First-principles data

Task: estimate the rev-vdW-DF2 result for the reaction Hf(CpH)Cl* → Hf(CpH)* + Cl* on Hf/N-terminated HfN(100).
Answer: Hf-Cl separation at the saddle point for the dissociating bond 3.66 Å, absolute value of the transition-state imaginary frequency, frozen slab 51 1/cm, net atomic Bader charges summed over the adsorbate in the transition state -0.65 e and zero-point energy correction to the forward activation energy -0.01 eV